GaMo4SiC2 (P-6m2, #187) | PET-MAD-S 1.6 (machine-learned potential) | enthalpy of formation -0.14 eV per atom
TaMnGe (P-62m) | PET-OMat-S (machine-learned potential) | enthalpy of formation -0.31 eV per atom
W3C (tritungsten carbide) (Pnma, #62) | HSE06 | enthalpy of formation 0.18 eV per atom
AgLiIn2Te4 (P1) | PET-OMat-S+D3(BJ) (machine-learned potential) | enthalpy of formation -0.37 eV per atom
Sn3Ag2Au2 (Amm2, #38) | HSE06 (remark: doubtful: it includes the strain energy of another functional's geometry) | enthalpy of formation 0.07 eV per atom
Eu3Bi2 (R-3c) | PBEsol | enthalpy of formation -0.74 eV per atom
Al5Cu2Ag2Rh (Cm, #8) | PET-OMat-S (machine-learned potential) | enthalpy of formation -0.29 eV per atom
ordered Hf0.5Zr0.5SSe (C2/m, #12) | r²SCAN+D3(BJ) | enthalpy of formation -1.72 eV per atom